DFT results

r2SCAN run on Pt3Cu in P4/mmm, (110) surface, 3.9 Å film (remark: doubtful) finished: density of states within about 0.2 eV of the Fermi level = 1.605 states/eV per atom
PBEsol run on CsRbLi₄As₂ in Pmm2, point defect Mg_Li (site 1 of 2), 1/16 substitution finished: calculated widest gap near the Fermi level = 0.521 eV, calculated gap between filled and empty levels = 0.000 eV
PBEsol run on Sr4Hf3TiO12 in P-1, As substituting for O (site 5 of 6), 1 in 24 finished: net spin moment of the cell = 1 μB, largest spin moment on one atom = 0.403 μB
r²SCAN+SOC run on Hf₃Zr₃TiN₈ in R3̄m, neutral point defect V_N (6-fold site), 60-atom supercell, referenced to the pure elements (remark: doubtful: it includes the strain energy of another functional's geometry) finished: formation energy = 4.3 eV
HISS run on manganese aluminum(101) surface in P4/mmm, 6.4 Å thick film finished: density of states within about 0.2 eV of the Fermi level = 0.294 states/eV per atom, spin polarisation near the Fermi level = -7.33 %, largest spin moment on one atom = 4.038 μB
HSE06 run on Zr₂NiS₄(010) surface in Cm, 3.6 Å thick film finished: calculated smallest direct gap = 1.638 eV
r²SCAN+rVV10 run on D019 Mn₃Ga in P6₃/mmc, point defect Na_Mn, 1/18 substitution (remark: not the ground state; doubtful: it includes the strain energy of another functional's geometry) finished: substitution energy = 1.5 eV
PBEsol run on NiAs-type titanium monoselenide in P6₃/mmc, point defect Hf_Ti, 1/18 substitution finished: substitution energy = 0.2 eV
HSE06 run on Ba₅B₄O₁₀F₂ in C2/c, point defect Ge_B (site 2 of 2), 1/8 substitution finished: calculated widest gap near the Fermi level = 2.452 eV, calculated gap between filled and empty levels = 2.162 eV, net spin moment of the cell = 1 μB, largest spin moment on one atom = 0.142 μB
r2SCAN run on La₅Ag₂In in I4/mcm, neutral point defect Laᵢ, 32-atom host supercell finished: density of states within about 0.4 eV of the Fermi level = 1.122 states/eV per atom
PBEsol run on tetragonal Pt₃Al in P4/mbm, point defect Sn_Pt (site 3 of 3), 1/24 substitution (remark: doubtful: a label or description may not fit the structure that was computed) finished: substitution energy = -0.2 eV
PBEsol run on KGdTe₄(100) surface in P4/nbm, 13.5 Å thick film finished: surface energy = 0.4 J/m2